Simulation summary

## KPuTiO6 (space group P-31c)
r2SCAN+U results
magnetic moment on the plutonium atom: 1.24 Bohr magnetons
magnetic moment on the oxygen atom: -0.08 Bohr magnetons

## monoclinic cesium chromium oxide Cs3CrO4 (space group C2, monoclinic)
r2SCAN+U results
magnetic moment on the chromium atom: 0.78 Bohr magnetons